First-principles data

## FeGa2Te5 [Pmn21]
r2SCAN+rVV10 results
formation energy: -0.24 eV per atom

## orthorhombic Al2FeGe [Pmma]
r²SCAN results
largest atomic moment: 1.02 μB
magnetisation: 0.00 T
size of the spin polarisation at Fermi level: 0.00 %

## trigonal AlNi18O38 [P-3], double counting: following, bands: r2scan, kelvin: 600
r2SCAN+DMFT at 600 K, paramagnetic results
paramagnet's gap by DMFT: 0.0 eV
mass enhancement by DMFT: 1.08
electronic heat capacity coefficient γ by DMFT, per formula unit: 59.5 mJ/(mol K²)
paramagnet's largest lasting local moment along one axis by DMFT: 0.04 μB
largest instantaneous local moment along one axis by DMFT: 1.18 μB

## rhombohedral BiLiSe2 [R-3m]
r2SCAN+rVV10 results
magnetic moment: 0.00 μB per atom

## monoclinic MgO5PSb [C2/c]
r2SCAN+U+rVV10 results
calculated band gap: 3.85 eV

## monoclinic HgSb2Zn [P21/m]
r2SCAN+rVV10 results
density: 7.55 g/cm³
cohesive energy: 1.93 eV/atom
states at Fermi level: 0.012 per eV per atom

## Ni2In-type GaMnNi(10-12)
r²SCAN results
work function: 4.52 eV

## NiTi2N3 [C2/m]
r²SCAN results
magnetic moment: 0.00 μB per atom

## monoclinic Ba4Bi2O9 [P21/c]
r²SCAN results
formation energy: -2.14 eV per atom

## monoclinic BaSc2Se4(1 1 1) [P2/m]
r²SCAN results
ionization energy: 5.01 eV

## NiMo3Te3 [C2/m]
vdW-DF-cx results
magnetic moment: 0.00 μB per atom

## hexagonal CuKTe(11-23) [P63/mmc]
r2SCAN+rVV10 results
surface energy: 0.49 J/m²

## orthorhombic tellurium disulfide [P21212]
r2SCAN+rVV10 results
volume: 27.3 Å³ per atom

## triclinic GeP4Si2 [P-1]
r2SCAN+rVV10 results
volume: 16.8 Å³ per atom

## hexagonal N4Ta2Zn [P63mc]
r²SCAN results
formation energy: -0.95 eV per atom

## triclinic HfO8Zr3 [P-1]
derived from r2SCAN and from the RPA on formation and cohesion (on r2SCAN's orbitals) results
excess of the RPA's formation energy over the functional's: 0.05 eV per atom

## cubic CoH6Na2V(1 1 1) [Fm-3m]
r2SCAN+rVV10 results
surface energy: 0.84 J/m²

## orthorhombic AuHg2Rh3Y2(1 1 0) [Cmmm]
r2SCAN+rVV10 results
surface energy: 1.59 J/m²

## MnPdTeO6 [P312]
r2SCAN+U results
bulk modulus: 148 GPa

## Nb7B2 [Pmmn]
r²SCAN results
density: 8.23 g/cm³
energy above competing phases: 25 meV/atom
cohesive energy: 6.75 eV/atom
states at Fermi level: 0.87 per eV per atom

## hexagonal Mn2W [P63/mmc], double counting: fixed, bands: pbesol, kelvin: 600
PBEsol+DMFT at 600 K with a fixed double counting results
magnetic ions' share of the states at the poorer edge of the gap by DMFT, taken as 0 if there is no gap or a wide band sets it: 0.00 %
mean lasting moment of the Mn atoms by DMFT: 0.60 μB

## monoclinic KNb2O9RuSr2 [P2/m]
GGA-PBEsol results
calculated band gap: 0.00 eV

## trigonal MnNb2W6 [P-3m1]
r²SCAN results
volume: 15.9 Å³ per atom

## monoclinic CrGa4Ge [C2/m]
r²SCAN results
volume: 18.3 Å³ per atom

## monoclinic BaO8V3(0 0 1) [P21/m]
r²SCAN results
surface energy: 0.47 J/m²

## trigonal Fe4HfMn3Ta3Zn [P3m1], double counting: fixed, bands: pbesol, kelvin: 600
PBEsol+DMFT at 600 K with a fixed double counting results
magnetic ions' share of the states at the poorer edge of the gap by DMFT, taken as 0 if there is no gap or a wide band sets it: 0.00 %

## MgRu2O6 [Pbcn]
r2SCAN+rVV10 results
density: 5.63 g/cm³
energy above competing phases: 38 meV/atom
cohesive energy: 5.12 eV/atom

## trigonal Cr2H5Mn3 [P-3m1]
r²SCAN results
density: 6.20 g/cm³
energy above competing phases: 30 meV/atom
cohesive energy: 2.84 eV/atom
states at Fermi level: 0.38 per eV per atom

## tetragonal Au4Pd2V5(1 1 0) [I4/mmm]
r²SCAN results
surface energy: 1.40 J/m²

## monoclinic InSbSn3 [C2/m]
r²SCAN results
volume: 35.6 Å³ per atom

## BaMgGeTe4 [I-4]
DD-r2SCANH with spin-orbit coupling results
calculated band gap: 1.14 eV

## rhombohedral AsGeInLi [R-3m]
r2SCAN+rVV10 results
shear modulus: 37 GPa
Young's modulus: 89 GPa